Simulation summary

Q: What does PBE give for Mg2Sn2As3 (No. 160)?
A: The lattice constant a is 4.056 Å, the lattice constant c is 35.36 Å, the density is 5.051 g/cm³, the mean distance to the nearest neighbour is 2.746 Å and the shortest distance between two atoms is 2.646 Å.

Task: estimate the PBE result for Ir4Pd (No. 12).
Answer: lattice constant a 9.104 Å, lattice constant b 2.743 Å, lattice constant c 6.727 Å, density 19.87 g/cm³, mean distance to the nearest neighbour 2.706 Å and β of the conventional cell 119.5 °

Task: estimate the r²SCAN result for the point defect Fe_Si (site 1 of 2) in ScSi2NbO8 (No. 119) (substituted fraction x = 1/6).
Answer: lattice constant a 6.522 Å, lattice constant c 5.974 Å, mean distance from the doped site to its 4 nearest neighbours 1.749 Å and change in volume per atom 1.708 %

Task: estimate the PBE+D3(BJ) result for BiSbS3 (No. 8).
Answer: lattice constant a 6.849 Å, lattice constant b 11.86 Å, lattice constant c 9.371 Å, density 5.764 g/cm³, mean distance to the nearest neighbour 2.700 Å and β of the conventional cell 104.1 °

Task: estimate the PBEsol result for Zr substituting for Hf in HfO2 (P42/nmc) (1 in 8).
Answer: lattice constant a 3.557 Å, lattice constant c 5.136 Å, mean distance from the doped site to its 8 nearest neighbours 2.213 Å and change in volume per atom 0.390 %

Task: estimate the PBE result for AgInOSe (I212121).
Answer: lattice constant a 5.389 Å, lattice constant b 6.137 Å and lattice constant c 10.51 Å

Q: What does PBE+D3(BJ) give for the point defect Bi_S in NbSTe (No. 187) (substituted fraction x = 1/8)?
A: The lattice constant a is 3.471 Å, the lattice constant c is 12.92 Å, the mean distance from the doped site to its 3 nearest neighbours is 2.921 Å and the change in volume per atom is 4.566 %.

Q: What does PBEsol give for the point defect Br_Te in wurtzite zinc telluride (No. 186) (substituted fraction x = 1/18)?
A: The lattice constant a is 4.293 Å, the lattice constant c is 6.998 Å, the mean distance from the doped site to its 4 nearest neighbours is 2.719 Å and the change in volume per atom is 0.641 %.

Task: estimate the PBEsol result for Si2GeSn (Pmm2).
Answer: lattice constant a 4.053 Å, lattice constant b 4.079 Å and lattice constant c 5.792 Å

Q: What does PBEsol give for tungsten carbide (No. 71) (at a (110) biaxial strain of -1.5%)?
A: The lattice constant a is 3.026 Å, the lattice constant b is 3.115 Å and the lattice constant c is 4.280 Å.

Task: estimate the PBEsol result for La2Hf3CN4 (No. 166).
Answer: lattice constant a 3.304 Å and lattice constant c 43.10 Å

Task: estimate the PBE result for Si3CGe2 (No. 8).
Answer: lattice constant a 15.84 Å, lattice constant b 3.640 Å and lattice constant c 7.384 Å